* C₃Si₂Zr (Imm2): PET-OMAD-S (machine-learned potential) ΔHf -0.06 eV per atom
* lead dioxide (Pnma): DFT-PBEsol ΔHf -0.84 eV per atom; vs lab value: PbO2 (tetragonal, P42/mnm): formation enthalpy -277.4 kJ/mol (298 K)
* HNaPd₂ (Fd3̄m): mBEEF ΔHf -0.23 eV per atom
* Sr2ZnSeO6 (Fm-3m): MACE-MPA-0+D3(BJ) (machine-learned potential) ΔHf -2.06 eV per atom
* GeS₄Se₄Si₃ (P1): r2SCAN+D3(BJ)-ATM (remark: doubtful: it includes the strain energy of another functional's geometry) ΔHf -0.58 eV per atom
* CuSn₂ (I4/mcm): optB86b-vdW ΔHf -0.01 eV per atom
* InS₃ (P1): DFT (LDA) ΔHf -0.40 eV per atom
* BeHg₂MgS₆Zn₂ (Cm): DFT-r2SCAN ΔHf -0.85 eV per atom
* ClLuO₄P₂ (P4/mmm): MACE-MPA-0 (machine-learned potential) ΔHf -1.68 eV per atom
* AsFeInN (R3m): DFT (LDA) (remark: doubtful) ΔHf 0.09 eV per atom
* Ga₅InP₃Sb₃ (P3m1): PBEsol+D3(BJ) (remark: doubtful: it includes the strain energy of another functional's geometry) ΔHf -0.09 eV per atom
* Au₂Ga₂ScSr (P3̄m1): MACE-MPA-0 (machine-learned potential) ΔHf -0.73 eV per atom
* Ag₂BrCl₃Na₂ (P4/mmm): PET-MAD-S 1.6 (machine-learned potential) ΔHf -1.33 eV per atom
* lutetium(III) selenide (C2/m): DFT-PBEsol ΔHf -1.80 eV per atom
* Hf2S (P-3m1): RPA@r2SCAN ΔHf -1.13 eV per atom
* F₃S₂SeY₃ (R32): DFT-HSE06 ΔHf -3.15 eV per atom